First-principles data

RPBE on r2SCAN geometries run on additional iridium atom in the amorphous WN matrix, relaxed from the largest voids, mean over sites (remark: the same calculation in r2SCAN missed its lab check; a learned potential made the glass; the glass settled further at some sites; other atoms move most in some hops; single hops understate the barrier to diffusion) finished: barrier of the easiest single hop = 1.32 eV, solution energy at the easiest hop's saddle (against bulk Ir) = 2.38 eV
RPBE on r2SCAN geometries run on an extra Cu atom in amorphous W50Si20N30, relaxed from the largest voids, mean over sites (remark: the same calculation in r2SCAN missed its lab check; a learned potential made the glass; the glass settled further at some sites; other atoms move most in some hops; single hops understate the barrier to diffusion) finished: barrier of the easiest single hop = 0.93 eV, solution energy at the easiest hop's saddle (against bulk Cu) = 1.73 eV
RPBE on r2SCAN geometries run on additional copper atom in the amorphous Ru50Ti50 matrix, relaxed from the largest voids, mean over sites (remark: the same calculation in r2SCAN missed its lab check; a learned potential made the glass; some hops don't start from their lowest state; the glass settled further at some sites; single hops understate the barrier to diffusion) finished: barrier of the easiest single hop = 0.88 eV
PBEsol on r2SCAN geometries run on additional aluminum atom in the amorphous Ru46W28N26 matrix, relaxed from the largest voids, mean over sites (remark: the same calculation in r2SCAN missed its lab check; a learned potential made the glass; other atoms move most in some hops; the glass settled further at some sites; single hops understate the barrier to diffusion) finished: barrier of the easiest single hop = 1.40 eV, solution energy at the easiest hop's saddle (against bulk Al) = 0.72 eV